According to PBE, Reuss's bound, as under hydrostatic pressure, rhombohedral Bi (R-3m) has an incompressibility of 26 GPa. When Bi (R-3m) is measured, the bulk modulus is 31.5 GPa (298 K, isothermal).